Simulation summary

Within r²SCAN, VNi₂ [Cmcm] is found to have a lowest optical phonon at the zone centre (negative if imaginary) of 145.9 cm⁻¹.
Within r²SCAN, Ba₂ScAlO₅ [Imma] is found to have a mean electron mass of 0.62 electron masses.
Within r²SCAN+D3(BJ), Ta₂MoCN₂ [Pm] is found to have a computed band gap of 0.0 eV.
MgGaP [P4/nmm] was studied in GGA-PBEsol (remark: without LO-TO splitting), where its top optical phonon equals 350 cm⁻¹.
Within rVV10, PbClI [Pnma] is found to have a lowest optical phonon at the zone centre (negative if imaginary) of 17.15 cm⁻¹.
Within HSE06+BSE, zinc-blende boron monophosphide [F4̄3m] (-2% strain applied along the [110] axis) is found to have a refractive index at 589 nm with excitons of 3.220. When unstrained BP (F-43m) is measured, the refractive index is 3.32 (at 488 nm, 298 K, Brewster angle).
Within r²SCAN, InAl₃Sb₄ [Cm] (remark: without LO-TO splitting) is found to have a top optical phonon of 317 cm⁻¹.
CdPbPAs [I212121] was studied in r²SCAN, where its bulk modulus equals 52 GPa.
AgZnGaAl₂ [I4mm] was studied in HSE, where its computed band gap equals 0.0 eV.
BeZnPbTe₃ [Cc] (at the lattice parameters of BeZnCdTe₃) was studied in SevenNet-l3i5 (machine-learned potential) (remark: without LO-TO splitting), where its top optical phonon equals 374 cm⁻¹.
Within AM05, ScSbO4 [I41/a] is found to have a mean electron mass of 0.43 electron masses.
Within PET-OMat-S (machine-learned potential), TiRhCuSn [F4̄3m] (remark: without LO-TO splitting) is found to have a top optical phonon of 205 cm⁻¹.